[vdW-DF3-opt1] RhCaSb2 (P4/nmm), (100) face, thickness t = 6.5 Å: electron work function = 4.29 eV
[HSE06] AgCoY2 (P4/mmm), (110) face, thickness t = 9.5 Å: calculated electronic band gap = 0.00 eV
[LC-ωPBE] PtCuCaO4 (Imma), point defect Va_Cu^{0}, cell size N_atoms = 28 (remark: doubtful: the moment doesn't fit the electron count, so bands are partly filled on this k-mesh): calculated width of the largest electronic gap close to EF = 0.899 eV, calculated HOMO-LUMO gap = 0.000 eV, total magnetic moment per cell = 1.5 Bohr magnetons, highest spin moment of any atom = 0.747 Bohr magnetons
[HISS] CuCo5 (P-6m2), (11-20) face, thickness t = 3.7 Å (remark: doubtful: the run may have ended in a false, metastable or unconverged electronic or spin state): electron work function = 4.12 eV
[mBEEF] Al4NPAs2 (I-42m): enthalpy of formation = -0.76 eV atom⁻¹
[HSE06] chalcopyrite cadmium germanium diarsenide (I-42d): calculated width of the largest electronic gap close to EF = 0.455 eV, calculated HOMO-LUMO gap = 0.455 eV [lab value: band gap 0.53 eV]
[r2SCAN] Sc3RhAl3Si2 (P-62m): near-Fermi-level density of states (DOS, window half-width ≈ 0.4 eV) = 0.332 states/eV per atom
[WC] NiPd2Sb6 (P-31m): near-Fermi-level density of states (DOS, window half-width ≈ 0.2 eV) = 0.413 states/eV per atom
[PBEsol] AgCa2 (Pnma): near-Fermi-level density of states (DOS, window half-width ≈ 0.4 eV) = 0.804 states/eV per atom, G_Hill = 11.35 GPa, Young's modulus (Voigt–Reuss–Hill average) = 29.73 GPa, isotropic Poisson ratio (VRH) = 0.310, polycrystalline P-wave velocity = 3.550 km s⁻¹, polycrystalline transverse sound velocity = 1.863 km s⁻¹
[r2SCAN+D3(BJ)-ATM] Sc2BiSbTe6 (Cm), neutral Sc interstitial, 30-atom cell, from the pure elements: E_f = -1.50 eV
[rigid-ion Morse (force field)] ZrFe2SrO6 (Pmn21), (010) face, thickness t = 11.0 Å (remark: not the ground state): surface energy = 2.05 J/m^2
[r2SCAN+SOC] Ag2Al (C2/c), (001) surface, 11.5 Å film (remark: doubtful: it includes the strain energy of another functional's geometry): surface energy = 0.89 J/m^2